Ba2In2O5 (space group Ima2) was studied in r2SCAN (remark: signs depend on the cell's orientation), where its e15 component of the piezoelectric stress tensor equals -0.34 C m⁻², its e24 component of the piezoelectric stress tensor equals -0.08 C m⁻², its e31 component of the piezoelectric stress tensor equals -0.55 C m⁻², its e32 component of the piezoelectric stress tensor equals -0.16 C m⁻² and its e33 component of the piezoelectric stress tensor equals 0.39 C m⁻².

Within r2SCAN, Nd2O6W (space group #19) (remark: signs depend on the cell's orientation) is found to have an e14 component of the piezoelectric stress tensor of 0.03 C m⁻², an e25 component of the piezoelectric stress tensor of 0.64 C m⁻² and an e36 component of the piezoelectric stress tensor of -0.16 C m⁻².

Within r2SCAN+U and HSE06, LaZnFeSnO6 (space group Pc) (remark: signs depend on the cell's orientation) is found to have an e11 component of the piezoelectric stress tensor of -0.29 C m⁻², an e12 component of the piezoelectric stress tensor of 1.56 C m⁻², an e13 component of the piezoelectric stress tensor of 0.05 C m⁻², an e15 component of the piezoelectric stress tensor of -0.18 C m⁻², an e24 component of the piezoelectric stress tensor of 0.01 C m⁻² and an e26 component of the piezoelectric stress tensor of 0.64 C m⁻².

Within r2SCAN, Zn3Se2S (space group Cc) (remark: signs depend on the cell's orientation) is found to have an e31 component of the piezoelectric stress tensor of 0.03 C m⁻², an e32 component of the piezoelectric stress tensor of 0.02 C m⁻², an e33 component of the piezoelectric stress tensor of -0.05 C m⁻² and an e35 component of the piezoelectric stress tensor of 0.00 C m⁻².

Within r2SCAN, CdGaAsS (space group R3m) (remark: signs depend on the cell's orientation) is found to have an e15 component of the piezoelectric stress tensor of 0.03 C m⁻², an e22 component of the piezoelectric stress tensor of 0.00 C m⁻², an e31 component of the piezoelectric stress tensor of 0.05 C m⁻² and an e33 component of the piezoelectric stress tensor of -0.13 C m⁻².

monoclinic Cu2GeS3 was studied in r2SCAN (remark: signs depend on the cell's orientation), where its e31 component of the piezoelectric stress tensor equals 0.07 C m⁻², its e32 component of the piezoelectric stress tensor equals 0.01 C m⁻², its e33 component of the piezoelectric stress tensor equals 0.24 C m⁻² and its e35 component of the piezoelectric stress tensor equals -0.02 C m⁻².

Within r2SCAN+U and HSE06, O6ScV2 (space group #8) (remark: signs depend on the cell's orientation) is found to have an e11 component of the piezoelectric stress tensor of 0.54 C m⁻², an e12 component of the piezoelectric stress tensor of -0.01 C m⁻², an e13 component of the piezoelectric stress tensor of 0.11 C m⁻², an e15 component of the piezoelectric stress tensor of 0.87 C m⁻², an e24 component of the piezoelectric stress tensor of 1.19 C m⁻² and an e26 component of the piezoelectric stress tensor of 1.70 C m⁻².

benitoite-type KMgO9P3 was studied in r2SCAN (remark: signs depend on the cell's orientation), where its e22 component of the piezoelectric stress tensor equals 0.06 C m⁻².